W diffusion along the (11-23)[1-100] symmetric tilt grain boundary in hcp Ru by r2SCAN meta-GGA (remark: this method missed its lab check) → segregation energy relative to the most stable site in bulk Ru (negative = favourable) -0.30 eV
C diffusion along the coincidence interface of Ru(0001) with N-terminated TiN(111), matched at 16:13 surface cells, rotated by 13.9°, TiN strained by 0.3% and 0.3% by GGA-PBEsol (remark: the same calculation in r2SCAN missed its lab check; an idealized interface) → segregation energy relative to the most stable site in bulk Ru (negative = favourable) -0.41 eV